Q: What does PBE0 give for BaPbHfZrO6 (space group Pmmm) (remark: doubtful: it includes the strain energy of another functional's geometry)?
A: The mixing enthalpy with respect to P4/mmm BaPbHf2O6 and P4/mmm BaPbZr2O6 is 0.198 meV per atom.